monoclinic RbMnPaSe4 [P21/m] by r2SCAN+rVV10 => Rb-site Vzz -2.74 ×10²¹ V/m², asymmetry parameter of the electric field gradient at Rb 0.55, unsigned quadrupole coupling constant (QCC) of Rb 8.86 MHz, max. NQR freq. (Rb) 4.65 MHz, Mn-site Vzz -2.93 ×10²¹ V/m², asymmetry parameter of the electric field gradient at Mn 0.60